DFT results

formula	symmetry	case	method	result
Li2PtSi3	P63/mmc	(10-10) face	r²SCAN	surface energy per unit area 1.1 J/m^2
V3Ni4Pt2	Immm	-	r²SCAN	total magnetic moment per atom 0.0 μB per atom
Hf2CuBi2	I4/mmm	-	r2SCAN+rVV10, with faces that a learned potential relaxed and DFT didn't	5 nm particle formation energy from slabs optimized with a machine learning potential rather than DFT -0.002 eV atom⁻¹
ordered In1.5Ga0.5O3	Ia-3	-	r²SCAN	G 72 GPa; Young's modulus of elasticity 190 GPa
RbZn2VMoO8	P21/c	(20-1) surface, on: cation	r²SCAN	E_ads(H2O) on a metal or metalloid ion -0.76 eV; E_ads(NH3) on a metal or metalloid ion -1.13 eV; adsorption energy difference (H2O minus NH3) at a metal or metalloid cation site 0.37 eV
Ba8Au9Bi9	P63mc	-	r²SCAN	G 20 GPa; Young's modulus of elasticity 52 GPa
BeAl6As4Se4	F-43m	Mg at the Al position (Mg_Al)	the study of a defect (r2SCAN+rVV10, against HSE06's band edges, with one trapped carrier's self-interaction removed)	formation energy of the defect with the Fermi level at mid-gap, under growth conditions that favour it 0.95 eV
La2BC	C2/m	-	r²SCAN	atomic volume 24 Å³ per atom